Computed values

Formula	Symmetry	System	Functional	Result
Ge2N2O	Cmc21	Re_{Ge}, 25% Re-doped	DFT-r2SCAN	net spin magnetisation per cell 1 μ_B
Cu2LaO4	I41/a	-	DFT-HSE06	near-Fermi-level density of states (DOS, window half-width ≈ 0.4 eV) 0.120 states/eV per atom; spin polarization P close to the Fermi level 100 %; maximum spin magnetic moment on a single atom 0.480 μ_B